orthorhombic ordered Sn0.25Ge0.25Si0.5O2 in Pmmm, orthorhombic; DFT (PBEsol); calculated VBM–CBM gap: 2.33 eV
Zr2VS4Se2, sheet; DFT-LDA; calculated VBM–CBM gap: 0.00 eV
monoclinic TaSbO5 in Pm, monoclinic, at a pressure of 6 GPa; HSE06@PBE; calculated VBM–CBM gap: 3.77 eV
Heusler MnNi2Sn in Fm-3m; DFT-LDA; calculated VBM–CBM gap: 0.00 eV